Calculated properties

1. orthorhombic ordered Ta0.5Nb0.5N (space group Imm2): PBEsol softest optical mode frequency at q = 0 (negative if unstable) 196.4 cm⁻¹
2. monoclinic ordered Sr0.5Ca0.5Co2As2 (space group C2/m): SevenNet-0 (machine-learned potential) softest optical mode frequency at q = 0 (negative if unstable) 48.64 cm⁻¹
3. AgSbSeTe (space group P3m1), +2% biaxial strain in the (0001) plane, other dimensions held: PBE softest optical mode frequency at q = 0 (negative if unstable) 29.63 cm⁻¹
4. trigonal SnO2 (space group P3_221): PBE+U softest optical mode frequency at q = 0 (negative if unstable) 86.04 cm⁻¹
5. CaMn2PAs (space group P3m1): PBE softest optical mode frequency at q = 0 (negative if unstable) 118.3 cm⁻¹
6. In4AsN3 (space group P-43m): GFN1-xTB (tight binding) softest optical mode frequency at q = 0 (negative if unstable) 47.46 cm⁻¹
7. In2PAs (space group P3m1), -1.5% uniaxial strain along [0001]: PET-OMat-S (machine-learned potential) softest optical mode frequency at q = 0 (negative if unstable) 44.06 cm⁻¹
8. GaAlSbAs (space group R3m): PBEsol softest optical mode frequency at q = 0 (negative if unstable) 53.22 cm⁻¹
9. tetragonal Pb2TiTaO6 (space group P4/mmm): SevenNet-l3i5 (machine-learned potential) softest optical mode frequency at q = 0 (negative if unstable) 23.35 cm⁻¹
10. tetragonal ordered Mg0.5Cd0.25Zn0.25O (space group P4/mmm): PET-MAD-S 1.6 (machine-learned potential) softest optical mode frequency at q = 0 (negative if unstable) 116.0 cm⁻¹
11. ordered GeS0.5Se0.5, 2D sheet: LDA softest optical mode frequency at q = 0 (negative if unstable) 74.16 cm⁻¹
12. rhombohedral ZnAl (space group R-3m), +3% biaxial strain in the (0001) plane: PET-OMAD-S (machine-learned potential) softest optical mode frequency at q = 0 (negative if unstable) 149.1 cm⁻¹